Computed values

HSE06 on r2SCAN geometries predicts that an O atom (bonded to 2 Ga and 1 Zn; 3.15 Å from the defect) at interstitial H (charge +1; as a hydroxyl; nearest metals Ga at 2.3 Å, Ga at 2.4 Å, Zn at 2.6 Å, Zn at 2.6 Å and Ga at 2.9 Å) in amorphous InGaZnO4 (remark: such values missed their lab check; a learned potential made the glass) has a ¹⁷O quadrupolar coupling constant C_Q of -5.93 MHz. r2SCAN+rVV10 predicts that AlCl3 adsorbed on a full inhibitor layer of (dimethylamino)trimethylsilane (bound by SiMe3(NMe2) + H* → SiC3H9* + C2H7N; 0.7 per nm²) on methylated amorphous SiO2 with 2.8 Si-CH3/nm² and 1.4 OH/nm² (model of SiOCH) (1.45 nm² surface unit cell) (remark: not checked against measurements; one patch of a glass that a learned potential made; the slab may have a lower form) has an energy of molecular adsorption, with negative values meaning bound of -1.21 eV.